DFT results

We ran PBEsol+U+V (U and V by linear response) on Cs7V2I5Br6 (C2/m) (element: V) and found that its largest atomic magnetic moment from PBEsol+U+V is 2.57 μB.
We ran PBEsol+U+V (U and V by linear response) on CrSbO4 (I4_1md) (element: Cr) and found that its largest atomic magnetic moment from PBEsol+U+V is 2.46 μB.
We ran PBEsol+U+V (U and V by linear response) on zinc-blende CoO (element: Co) and found that its largest atomic magnetic moment from PBEsol+U+V is 2.46 μB.
When FeCO3 (C2/c) (element: Fe) is calculated with PBEsol+U+V (U and V by linear response), the largest atomic magnetic moment from PBEsol+U+V is 3.49 μB.
We ran PBEsol+U+V (U and V by linear response) on ZnFeOCl3 (Pmm2) (element: Fe) and found that its largest atomic magnetic moment from PBEsol+U+V is 3.79 μB.
We ran PBEsol+U+V (U and V by linear response) on Y2MnFeO6 (P2_1/c) (element: Mn) and found that its largest atomic magnetic moment from PBEsol+U+V is 3.85 μB.
We ran PBEsol+U+V (U and V by linear response) on rutile CoF2 (element: Co) and found that its largest atomic magnetic moment from PBEsol+U+V is 2.62 μB.
We ran PBEsol+U+V (U and V by linear response) on KV2F6 (P4/mmm) (element: V) and found that its largest atomic magnetic moment from PBEsol+U+V is 2.12 μB.